Computed values

When an In atom (bonded to 5 O; 2.80 Å from the defect) at an O vacancy holding two H (charge +2; as one H on metal and a hydroxyl; the missing O was bonded to 1 In and 2 Ga; nearest metals Ga at 1.9 Å, Ga at 2.1 Å, In at 2.3 Å, Zn at 2.9 Å and Zn at 3.1 Å) in a-InGaZnO4 is calculated with LAK on r2SCAN geometries (remark: such values missed their lab check, which had only other elements; a learned potential made the glass; includes a lasting rearrangement of the glass), the ¹¹⁵In NMR quadrupolar coupling parameter C_Q is -254 MHz.

When an In atom (bonded to 6 O at 2.10 to 2.53 Å) in amorphous phase of In-Ga-Zn-O with 4:1:1 cation stoichiometry (defect-free, quenched sample 4) is calculated with r2SCAN (remark: such values missed their lab check, which had only other elements; a learned potential made the glass), the ¹¹⁵In NMR quadrupolar coupling parameter C_Q is -106 MHz and the η_Q is 0.73.

We ran HSE06 on r2SCAN geometries on an In atom (bonded to 5 O; 3.04 Å from the defect) at an O vacancy holding two H (charge +2; as one H on metal and a hydroxyl; the missing O was bonded to 3 In and 1 Zn; nearest metals In at 2.1 Å, In at 2.1 Å, In at 2.6 Å, Zn at 2.7 Å and In at 3.6 Å) in amorphous phase of In-Ga-Zn-O with 5:1:3 cation stoichiometry (remark: such values missed their lab check, which had only other elements; a learned potential made the glass; includes a lasting rearrangement of the glass) and found that its ¹¹⁵In NMR quadrupolar coupling parameter C_Q is -299 MHz.

When an In atom (bonded to 5 O; 3.80 Å from the defect) at an O vacancy (charge +2; the missing O was bonded to 1 In and 3 Zn; nearest metals Zn at 2.3 Å, Zn at 2.3 Å, Zn at 2.5 Å, In at 2.5 Å and Zn at 3.0 Å) in amorphous In-Zn-O with In:Zn = 1:1 is calculated with LAK on r2SCAN geometries (remark: such values missed their lab check, which had only other elements; a learned potential made the glass), the ¹¹⁵In NMR quadrupolar coupling parameter C_Q is -257 MHz.

We ran LAK on r2SCAN geometries on an In atom (bonded to 5 O; 3.56 Å from the defect) at an O vacancy holding one H (charge +1; as H on metal; the missing O was bonded to 2 In and 1 Ga; nearest metals Ga at 2.0 Å, In at 2.4 Å, In at 2.7 Å, In at 3.1 Å and In at 3.3 Å) in amorphous phase of In-Ga-Zn-O with 10:1:1 cation stoichiometry (remark: such values missed their lab check, which had only other elements; a learned potential made the glass; the sign means little, as η is near 1) and found that its ¹¹⁵In NMR quadrupolar coupling parameter C_Q is -148 MHz.

When an In atom (bonded to 6 O; 1.99 Å from the defect) at an O vacancy (charge +2; the missing O was bonded to 3 In; nearest metals In at 2.0 Å, In at 2.3 Å, In at 2.7 Å, In at 3.2 Å and In at 3.3 Å) in amorphous In-Zn-O with In:Zn = 5:1 is calculated with LAK on r2SCAN geometries (remark: such values missed their lab check, which had only other elements; a learned potential made the glass), the ¹¹⁵In NMR quadrupolar coupling parameter C_Q is -193 MHz.

We ran LAK on r2SCAN geometries on an In atom (bonded to 6 O at 2.07 to 2.35 Å) in amorphous In-Ga-Zn oxide (In:Ga:Zn = 4:2:3) (defect-free, quenched sample 1) (remark: such values missed their lab check, which had only other elements; a learned potential made the glass) and found that its ¹¹⁵In NMR quadrupolar coupling parameter C_Q is -286 MHz.

We ran LAK on r2SCAN geometries on an In atom (bonded to 6 O at 2.12 to 2.48 Å) in amorphous phase of In-Ga-Zn-O with 1:1:2 cation stoichiometry (defect-free, quenched sample 2) (remark: such values missed their lab check, which had only other elements; a learned potential made the glass) and found that its ¹¹⁵In NMR quadrupolar coupling parameter C_Q is -110 MHz.

We ran r2SCAN on an In atom (bonded to 6 O at 2.06 to 2.30 Å) in amorphous In-Ga-O with In:Ga = 1:1 (defect-free, quenched sample 2) (remark: such values missed their lab check, which had only other elements; a learned potential made the glass) and found that its ¹¹⁵In NMR quadrupolar coupling parameter C_Q is -204 MHz and its η_Q is 0.79.

When an In atom (bonded to 5 O; 3.87 Å from the defect) at an O vacancy (charge 0; the missing O was bonded to 3 Ga; nearest metals Ga at 1.5 Å, Ga at 1.7 Å, Ga at 2.3 Å, Ga at 3.1 Å and Zn at 3.1 Å) in amorphous phase of In-Ga-Zn-O with 1:4:1 cation stoichiometry is calculated with r2SCAN (remark: such values missed their lab check, which had only other elements; a learned potential made the glass), the ¹¹⁵In NMR quadrupolar coupling parameter C_Q is -96 MHz and the η_Q is 0.38.

We ran r2SCAN on an In atom (bonded to 6 O at 2.08 to 2.48 Å) in amorphous phase of In-Ga-Zn-O with 1:2:1 cation stoichiometry (defect-free, quenched sample 4) (remark: such values missed their lab check, which had only other elements; a learned potential made the glass) and found that its ¹¹⁵In NMR quadrupolar coupling parameter C_Q is 215 MHz and its η_Q is 0.75.

When an In atom (bonded to 5 O; 2.44 Å from the defect) at interstitial H (charge -1; as a hydroxyl; nearest metals Ga at 2.3 Å, In at 2.4 Å, In at 2.4 Å, Zn at 2.5 Å and Ga at 2.5 Å) in amorphous phase of In-Ga-Zn-O with 2:2:1 cation stoichiometry is calculated with HSE06 on r2SCAN geometries (remark: such values missed their lab check, which had only other elements; a learned potential made the glass; it may ionize in a larger cell; metals trap two of the electrons, and in HSE06 such forms are almost never as stable as charge +1; the sign means little, as η is near 1), the ¹¹⁵In NMR quadrupolar coupling parameter C_Q is 165 MHz.

When an In atom (bonded to 6 O; 4.00 Å from the defect) at an O vacancy holding one H (charge +1; as H on metal; the missing O was bonded to 2 In and 2 Zn; nearest metals Zn at 2.0 Å, In at 2.3 Å, Zn at 2.4 Å, In at 2.5 Å and Zn at 2.9 Å) in amorphous phase of In-Ga-Zn-O with 5:1:6 cation stoichiometry is calculated with HSE06 on r2SCAN geometries (remark: such values missed their lab check, which had only other elements; a learned potential made the glass), the ¹¹⁵In NMR quadrupolar coupling parameter C_Q is -159 MHz.

We ran r2SCAN on an In atom (neighbours O at 2.12, 2.18, 2.23, 2.28 and 2.30 Å; H at 1.91 Å; nearest metal In at 3.15 Å; 1.91 Å from the defect) at interstitial H (charge -1; as H on metal; nearest metals In at 1.9 Å, In at 1.9 Å, In at 3.0 Å, In at 3.1 Å and In at 3.4 Å) in amorphous In-Zn-O with In:Zn = 2:1 (remark: such values missed their lab check, which had only other elements; a learned potential made the glass; the structure isn't a minimum in HSE06; usually not the lowest form at this charge) and found that its ¹¹⁵In NMR quadrupolar coupling parameter C_Q is -225 MHz and its η_Q is 0.23.

We ran r2SCAN on an In atom (bonded to 5 O; 3.88 Å from the defect) (the higher in coupling of 2 such) at an O vacancy holding one H (charge +1; as H on metal; the missing O was bonded to 1 In, 1 Ga and 2 Zn; nearest metals In at 1.9 Å, Zn at 2.0 Å, Zn at 2.1 Å, Ga at 2.2 Å and Ga at 3.6 Å) in amorphous phase of In-Ga-Zn-O with 2:1:1 cation stoichiometry (remark: such values missed their lab check, which had only other elements; a learned potential made the glass; the sign means little, as η is near 1) and found that its ¹¹⁵In NMR quadrupolar coupling parameter C_Q is 253 MHz and its η_Q is 0.91.

We ran r2SCAN on an In atom (bonded to 5 O; 3.71 Å from the defect) at an O vacancy holding one H (charge +1; as H on metal; the missing O was bonded to 3 In; nearest metals In at 2.0 Å, In at 2.1 Å, In at 2.2 Å, In at 3.7 Å and In at 3.7 Å) in amorphous In-Ga oxide (In:Ga = 3:1) (remark: such values missed their lab check, which had only other elements; a learned potential made the glass) and found that its ¹¹⁵In NMR quadrupolar coupling parameter C_Q is 146 MHz and its η_Q is 0.60.

When an In atom (bonded to 6 O at 2.06 to 2.27 Å) in amorphous In-Zn-O with In:Zn = 1:5 (defect-free, quenched sample 1) is calculated with r2SCAN with semicore states (remark: such values missed their lab check, which had only other elements; a learned potential made the glass), the ¹¹⁵In NMR quadrupolar coupling parameter C_Q is -193 MHz.

When an In atom (bonded to 5 O at 2.02 to 2.55 Å) in amorphous phase of In-Ga-Zn-O with 3:1:1 cation stoichiometry (defect-free, quenched sample 1) is calculated with HSE06 on r2SCAN geometries (remark: such values missed their lab check, which had only other elements; a learned potential made the glass; the sign means little, as η is near 1), the ¹¹⁵In NMR quadrupolar coupling parameter C_Q is -344 MHz.

When an In atom (bonded to 5 O; 2.68 Å from the defect) at interstitial H (charge +1; as a hydroxyl; nearest metals Zn at 2.2 Å, Zn at 2.3 Å, In at 2.7 Å, In at 2.8 Å and Zn at 2.9 Å) in amorphous In-Zn-O with In:Zn = 1:3 is calculated with r2SCAN (remark: such values missed their lab check, which had only other elements; a learned potential made the glass), the ¹¹⁵In NMR quadrupolar coupling parameter C_Q is 310 MHz and the η_Q is 0.21.

We ran LAK on r2SCAN geometries on an In atom (bonded to 6 O; 3.80 Å from the defect) at interstitial H (charge +1; as a hydroxyl; nearest metals In at 2.4 Å, In at 2.6 Å, In at 2.7 Å, In at 2.7 Å and Ga at 2.9 Å) in amorphous In-Ga-O with In:Ga = 2:1 (remark: such values missed their lab check, which had only other elements; a learned potential made the glass) and found that its ¹¹⁵In NMR quadrupolar coupling parameter C_Q is 205 MHz.

We ran r2SCAN on an In atom (bonded to 6 O; 3.73 Å from the defect) at an O vacancy (charge 0; the missing O was bonded to 4 In; nearest metals In at 1.8 Å, In at 2.0 Å, In at 2.6 Å, In at 3.0 Å and In at 3.7 Å) in amorphous In2O3 (remark: such values missed their lab check, which had only other elements; a learned potential made the glass; it may ionize in a larger cell) and found that its ¹¹⁵In NMR quadrupolar coupling parameter C_Q is -174 MHz and its η_Q is 0.73.

When an In atom (bonded to 5 O; to 6 O without the defect; 2.29 Å from the defect) at an O vacancy holding one H (charge +1; as H on metal; the missing O was bonded to 3 In; nearest metals In at 2.0 Å, In at 2.3 Å, In at 2.5 Å, Zn at 3.6 Å and In at 3.7 Å) in amorphous phase of In-Ga-Zn-O with 3:1:2 cation stoichiometry is calculated with HSE06 on r2SCAN geometries (remark: such values missed their lab check, which had only other elements; a learned potential made the glass), the ¹¹⁵In NMR quadrupolar coupling parameter C_Q is 244 MHz.

When an In atom (bonded to 5 O at 2.07 to 2.19 Å) in amorphous phase of In-Ga-Zn-O with 1:3:2 cation stoichiometry (defect-free, quenched sample 1) is calculated with r2SCAN with semicore states (remark: such values missed their lab check, which had only other elements; a learned potential made the glass; the sign means little, as η is near 1), the ¹¹⁵In NMR quadrupolar coupling parameter C_Q is -242 MHz.

We ran HSE06 on r2SCAN geometries on an In atom (bonded to 4 O at 2.01 to 2.10 Å) in amorphous phase of In-Ga-Zn-O with 1:1:4 cation stoichiometry (defect-free, quenched sample 1) (remark: such values missed their lab check, which had only other elements; a learned potential made the glass) and found that its ¹¹⁵In NMR quadrupolar coupling parameter C_Q is -152 MHz.

When an In atom (bonded to 5 O; to 4 O without the defect; 2.53 Å from the defect) at interstitial H (charge -1; as a hydroxyl; nearest metals Zn at 2.4 Å, In at 2.5 Å, In at 2.5 Å, In at 2.6 Å and In at 2.9 Å) in amorphous phase of In-Ga-Zn-O with 2:3:1 cation stoichiometry is calculated with LAK on r2SCAN geometries (remark: such values missed their lab check, which had only other elements; a learned potential made the glass; metals trap two of the electrons, and in HSE06 such forms are almost never as stable as charge +1; includes a lasting rearrangement of the glass), the ¹¹⁵In NMR quadrupolar coupling parameter C_Q is 249 MHz.